DFT results

| crystal | symmetry | case | theory | remark | kL (T = 200 K) [W/m-K] | kL (T = 400 K) [W/m-K] | kL (T = 600 K) [W/m-K] |
|---|---|---|---|---|---|---|---|
| bixbyite In2O3 | Ia-3 | germanium on the indium site, In(S6) site, q = +1, without phonon-carrier scattering, n_def = 1e20 cm⁻³ | PBEsol (partly with r2SCAN force constants) + T-matrix and Boltzmann transport | the same calculation in r2SCAN missed its lab check on dopants that give free carriers; the defect's scattering is probably a little low | 20.5 | 8.90 | 5.95 |